DFT results

formula  functional  bulk modulus [GPa]  expt.
InSb (indium antimonide)  PBE  37  bulk modulus 47.4 GPa (zincblende)